Computed values

Task: estimate the PBE0-D3(BJ)/SMD//B3LYP-D4 result for aqueous-phase scission of the tin–oxygen bond in Sn(OH)3-OSn(OH)3 (a molecular model for SnO2) by HF (extra explicit waters: 2, etchant: 1 M, path: new group binds to the metal first) (remark: this method missed its lab check; the metal has fewer neighbors than in many solids, so may react far more easily than its film; the metal may hold too few waters; ωB97M-V's barriers on metals are below measured ones; forms with a further bridge, which can be much lower, were left out).
Answer: activation free energy at 25 °C (largest rise from the reactants or any earlier minimum) 39.5 kJ mol⁻¹ and per-bond log10 TST rate (rate in s⁻¹) for 1 M etchant at T = 25 °C 5.9

Task: estimate the DFT (PBEsol) result for the band of the bend of OH bonded to Hf and Si (mixed with the bend of OH bonded to Si; motion of the slab's own bonds; 2 modes per cell) at the reacting site after the step Hf-O-H* + SiH3(NiPr2) → Hf-O-SiH3* + HNiPr2 (earlier: HfCl4 binds at O-H and loses Cl as HCl, then H2O replaces the grafted group's Cl with OH, releasing HCl (three times)) on Q³ α-cristobalite SiO2(101) surface (4.9 SiOH nm⁻²) (1.6 nm² per periodic cell) (remark: not checked against measurements; the product may have lower forms; rough, from few k-points).
Answer: IIR per cell (in-plane, x + y) 350 km/mol